the reaction AlH3(N(CH3)3)* → AlH3* + N(CH3)3* on Al/Ni-terminated NiAl(110) precovered with 3.2 PF3 per nm² (simulation cell of 0.94 nm² in the surface plane) was studied in harmonic transition-state theory on RPBE//rev-vdW-DF2 (remark: no saddle was found on the path; may be too fast, as any rise to the separated fragments isn't counted), where its lg(k$_{fwd}$/s⁻¹) at 200 °C equals 11.2, its lg(k$_{fwd}$/s⁻¹) at 300 °C equals 12.1, its lg(k$_{fwd}$/s⁻¹) at 400 °C equals 12.7 and its log10(reaction probability per collision from the gas) at 300 °C, site blocking by the layer ignored equals -0.7. Within r²SCAN, dissolved Nb in Si$_2$W (space group I4/mmm, no. 139) (chemical potentials bounded by the elemental phases or spontaneous vacancy formation, competing compounds not considered) (remark: not checked against measurements; may not be converged with the cell's size; this route is in doubt) is found to have an equilibrium interstitial diffusion activation energy Q in the W-rich limit, measured from its lowest-energy site of 10.25 eV and an equilibrium interstitial diffusion activation energy Q in the Si-rich limit, measured from its lowest-energy site of 11.18 eV. Within DD-PBE0 + transition-state theory with r²SCAN prefactors, an interstitially incorporated O$_2$ molecule in amorphous gallium-zinc oxide (Ga:Zn molar ratio of 5:1) (averaged over void-adjacent sites) (remark: a learned potential made the glass; not checked against measurements; it may sooner change its charge at most sites; a lower hop is often missed; one hop doesn't show how mobile it is) is found to have a log10 of the lowest-energy-barrier O$_2$ hop rate per second at 100 °C (charge 0) of -12.9, a log10 of the lowest-energy-barrier O$_2$ hop rate per second at 250 °C (charge 0) of -5.6 and a log10 of the lowest-energy-barrier O$_2$ hop rate per second at 400 °C (charge 0) of -1.6. an unsupported 6-cation-layer slab model of the rutile (P42/mnm) TiO$_2$ (110) surface (2×1 cell, bare, 2 Al and 1 V_O per 38 Å² cell with Al substituted for Ti, dopants in the outermost cation layer) was studied in r²SCAN+rVV10 (remark: not checked against measurements), where its mean effective coordination number (ECoN) of Al equals 3.9, its mean Al bond distance equals 1.794 angstrom, its average Bader charge of Al equals 2.48 e, its minimum Al–Al separation equals 2.57 angstrom, its shortest Al–vacancy distance d(Al–V_O) equals 2.26 angstrom and its average change in bond vectors far from the dopants equals 0.01 angstrom. Within LAK on r²SCAN geometries, a Ga atom (bonded to 5 O; to 6 O without the defect; 2.36 Å from the defect) at an O vacancy (charge 0; the missing O was bonded to 1 In, 1 Ga and 2 Zn; nearest metals Zn at 1.7 Å, In at 1.7 Å, Zn at 1.8 Å, Ga at 2.4 Å and Ga at 3.6 Å) in amorphous indium gallium zinc oxide with an atomic ratio of In:Ga:Zn = 1:4:1 (remark: such values missed their lab check; a learned potential made the glass) is found to have a NQCC C_Q for Ga-71 of -13.4 MHz. A Si vacancy complexed with B incorporated on the Si sublattice in 3C-CSi (space group F$\bar{4}$3m, no. 216) (3C polytype, charge -1, spin 1, about Cs symmetry, nucleus: B with 4 C at 1.66 to 1.79 Å, part of the defect, 4.96 Å from the atom with the most spin) was studied in r²SCAN on HSE06 geometries (remark: the ground state is unsure; may be spin-contaminated; the sign means little, as η is near 1), where its nuclear quadrupole coupling constant of ¹¹B equals -0.60 MHz. A surface O atom (bonded to 2 Ga, and to C of the adsorbate; 0.9 Å above the adsorbate-free surface's top heavy atom) beside intact adsorbed acetic acid on bare β-Ga2O3(010) (coverage 0.73 per nm²) was studied in HSE06 ΔSCF on r²SCAN+rVV10 geometries (remark: its lab check passed, but had no case like this; the surface is metastable, as it has a lower form; at best metastable, as a reacted form is lower; a bond of the surface opens), where its O 1s binding energy (referenced to the vacuum level of the adsorbate-free surface, calibrated to one measured line) equals 537.58 eV and its O 1s BE shift from the substrate signal equals 1.29 eV. Within optB88-vdW//rev-vdW-DF2, the reaction Zr(CH3)Cp2* → Zr(CH3)(Cp)* + (Cp)* on Al-terminated D023-ZrAl3(110) (remark: the same calculation in rev-vdW-DF2 missed its lab check; the barrier may be far too high, as the path may not begin at the reactant's lowest pose) is found to have an activation energy from the adsorbed reactant of 0.87 eV. Within binary-encounter-Bethe (BEB) theory on G0W0 levels//ωB97X-D3(BJ), gaseous InMe(NHMe) (name: methyl(methylamido)indium) (remark: not checked against measurements) is found to have a 50 eV total electron ionisation (EI) cross-section of 13.5 Å², a 70 eV total electron ionisation (EI) cross-section of 14.2 Å², a 100 eV total electron ionisation (EI) cross-section of 13.7 Å², a 200 eV total electron ionisation (EI) cross-section of 11.0 Å², a 500 eV total electron ionisation (EI) cross-section of 6.58 Å² and a 1000 eV total electron ionisation (EI) cross-section of 4.03 Å². Within ωB97X-D3(BJ), the TS for the gas-phase reaction MoOF$_4$ + (CH$_3$)$_3$CNH$_2$ → MoO((CH$_3$)$_3$CNH)F$_3$ + HF, a protolysis (on the S = 0 spin surface) is found to have a magnitude of ν$_{imag}$ of 232 cm-1 and a Hirshfeld partial charge summed over the first reactant's atoms of -0.10 e. A H interstitial complexed with P incorporated on the Si sublattice in zircon-type HfO$_4$Si (charge -1, spin 1/2, about C1 symmetry, nucleus: P with 1 H at 1.40 Å and 4 O at 1.69 to 1.78 Å, part of the defect and with the most spin) was studied in HSE (remark: this charge is never the stable one; the isotropic part lacks core polarization), where its isotropic ³¹P hyperfine coupling constant equals 2359 MHz and its ³¹P dipolar HFC A$_{dip}$ (A∥ = A$_{iso}$ + 2A_dip) equals 137 MHz. A Ga atom (bonded to 4 O; 3.27 Å from the defect) at interstitial H (charge -1; as H on metal; nearest metals Ga at 1.6 Å, Zn at 2.5 Å, Zn at 3.0 Å, Zn at 3.1 Å and Zn at 3.2 Å) in a-Ga-Zn-O (cation ratio Ga:Zn = 2:1) was studied in HSE06 on r²SCAN geometries (remark: such values missed their lab check; a learned potential made the glass; usually not the lowest form at this charge), where its NQCC C_Q for Ga-71 equals 11.1 MHz. the reactant complex of the gas-phase oxidative addition Rh(hfac)(CO) + SiH2Cl2 → RhH(SiHCl2)(hfac)(CO) (singlet; hfac: hexafluoroacetylacetonate) was studied in r²SCAN-D4//ωB97X-D3(BJ) (remark: not checked against measurements), where its H − H(separated reactants) at 298 K equals -130.1 kJ mol⁻¹. the aqueous conversion of [HfCl3(H2O)4]⁺ (pentagonal bipyramidal, singlet) to [HfCl3(H2O)5]⁺ (dodecahedral, singlet) (reaction balanced with liquid water) was studied in r²SCAN-D4/SMD//B3LYP-D4 with no outer waters (remark: not checked against measurements), where its standard Gibbs energy change (ΔG°, 25 °C) equals 16.7 kJ mol⁻¹. Within TASK, an oxygen vacancy close to the interface between amorphous Al$_2$O$_3$ and ($\bar{2}$01) β-Ga$_2$O$_3$ (depth 3.3 Å in β-Ga$_2$O$_3$ (from interface 1)) (remark: one site in one model; a metastable level in HSE06; the same calculation in HSE06 missed its lab check) is found to have a (+2/+1) charge transition level above the VBM of β-Ga$_2$O$_3$ of 2.49 eV and a (+1/0) charge transition level above the VBM of β-Ga$_2$O$_3$ of 2.14 eV. Cl on S's site next to a vacancy of S in zinc-blende ZnS (space group F-43m) (charge +1) was studied in r²SCAN (remark: such values missed their lab check, which had only other elements), where its Zn 2p XPS binding energy shift from the pristine host (initial-state approximation, one atom 4.2 Å away from the defect center) equals 0.56 eV, its Zn 2p XPS binding energy shift from the pristine host (initial-state approximation, one atom 4.5 Å away from the defect center) equals 0.91 eV, its ΔE$_B$(S 2p) relative to the perfect crystal (initial state, mean of 2 atoms 4.9 Å from the defect centre) equals 0.30 eV and its S 2p XPS binding energy shift from the pristine host (initial-state approximation, one atom 5.1 Å away from the defect center) equals 0.47 eV. Within ωB97M-V/SMD//B3LYP-D4 with 12 explicit outer waters, [Pb(C$_4$H$_5$O$_6$)(H$_2$O)$_3$]+ in water (seesaw, singlet, ligand bound by 1 carboxyl O, protonated at alcohol O ×2 and carboxyl O; ligand, in any protonation state: L-tartrate) is found to have a total IAO charge on the outer water molecules of 0.25 e. Within r²SCAN, an O atom (bonded to 3 In and 1 Ga; 3.15 Å from the defect) at an O vacancy (charge 0; the missing O was bonded to 4 In; nearest metals In at 1.8 Å, In at 2.1 Å, In at 2.2 Å, In at 2.8 Å and In at 3.5 Å) in amorphous indium gallium zinc oxide with an atomic ratio of In:Ga:Zn = 4:1:1 (remark: such values missed their lab check; a learned potential made the glass; includes a lasting rearrangement of the glass) is found to have a ¹⁷O C_Q of -4.11 MHz and an EFG asymmetry parameter η of 0.83. Within r²SCAN, an In atom (bonded to 5 O; 3.32 Å from the defect) at an O vacancy (charge 0; the missing O was bonded to 4 Zn; nearest metals Zn at 1.6 Å, Zn at 1.8 Å, Zn at 1.8 Å, Zn at 2.2 Å and Zn at 2.7 Å) in a-In-Zn-O (cation ratio In:Zn = 1:5) (remark: such values missed their lab check, which had only other elements; a learned potential made the glass; it may ionize in a larger cell; the sign means little, as η is near 1) is found to have a C_Q(¹¹⁵In) of -149 MHz and an EFG asymmetry parameter η of 0.91. An O atom (bonded to 1 Ga and 2 Zn; 3.28 Å from the defect) at an O vacancy with one H 3.5 Å away (charge -1; as H on metal; the missing O was bonded to 1 In and 3 Zn; the metals nearest to the vacant site are In at 1.6 Å, In at 1.8 Å, Zn at 2.0 Å, Zn at 3.6 Å and In at 3.9 Å) in InGaZnO$_4$ (amorphous, quench rate = 270 K/ps) was studied in LAK on r²SCAN geometries (remark: such values missed their lab check; a learned potential made the glass; metals trap two of the electrons, and in HSE06 such forms are almost never as stable as charge +1; includes a lasting rearrangement of the glass), where its ¹⁷O C_Q equals 4.12 MHz. Within rev-vdW-DF2//r²SCAN+rVV10, the reaction Y* + 3 HCl(g) + 2 CH3CN(g) → Y vacancy holding 3 H + YCl3(CH3CN)2(g) at a top Y atom (originally bonded to 5 O) on clean Y$_2$O$_3$(111) surface of the bixbyite phase (lateral cell area of 1.94 nm²) (remark: not checked against measurements) is found to have an overall ΔE per removed atom of -2.22 eV. A free-standing 0.57 nm thick (001) film of TaP (space group I41md) (4 atomic layers, unlike faces with the top one Ta-terminated, with 9 O atoms/nm² adsorbed in an ordered layer on the top face) was studied in RPBE on rescaled r²SCAN geometries (remark: this method missed its lab check on elements' work functions), where its mean work function φ (upper and lower surfaces) equals 5.19 eV. the loss of one F atom from adsorbed IrF$_6$ to the Ir(111) surface, leaving IrF$_5$* and F*, at a zinc precoverage of 15.5 atoms per nm² (simulation cell of 1.03 nm² in the surface plane) was studied in r²SCAN+rVV10//rev-vdW-DF2 (remark: the same calculation in rev-vdW-DF2 missed its lab check on clean surfaces' barriers), where its activation energy from the adsorbed reactant equals 0.22 eV and its transition-state level on the energy profile, with the gas-phase reactant as zero equals -4.21 eV. an O vacancy with added Cl near the Al$_2$SiO$_5$/GaN(0001) interface (Ga-face (0001) GaN/a-Al$_2$SiO$_5$ interface 1, 0.8 Å into the Al$_2$SiO$_5$) was studied in HISS (remark: one site in one model; shallow levels aren't counted), where its charge state stable throughout the band gap of GaN equals 1 e.